Calculated properties

TiSi (space group Pnma), free-standing 0.55 nm diameter [001] nanowire, 8 atoms per repeat, as Ti4Si4
functional: RPBE on rescaled r2SCAN geometries
remark: not checked against measurements
excess energy over the bulk crystal (0 K): 1.179 eV/atom
excess energy per nominal surface area (0 K): 1.72 J/m²

cluster of 2 Mo atoms on Si(111) with each top Si atom bonded to one CH3, lowest-energy isomer identified, without surface reaction
functional: GGA-PBEsol
remark: the same calculation in r2SCAN+rVV10 missed its lab check; rests on an intact structure that is metastable against reacting with the surface
energy per atom relative to the bulk metal: 4.70 eV
binding energy per atom against free atoms (positive if bound): 2.42 eV

complex of SiHCl2CH3 with AlH(CH3)2 formed when SiH2Cl2 and Al(CH3)3 exchange ligands in the gas phase, in the singlet electronic state
functional: ωB97X-D3(BJ)
Al-H distance (bond that the reaction forms): 1.61 Å
Al-H Mayer bond order (bond that the reaction forms): 0.87

near-interface As dangling-bond trap with Al, Ga and In back bonds (one of each) for Al2O3 on As-terminated In0.5Ga0.5As(001), 1.1 Å into the In0.5Ga0.5As from interface 1, the upper As-terminated (001) face of In0.5Ga0.5As against Al2O3, total charge 0, reaction: among the atoms of As• + HF, a step that breaks F-H and forms As-H
functional: LC-ωPBE
remark: one path at one site in one model; not checked against measurements
reaction energy (final less initial state): -0.95 eV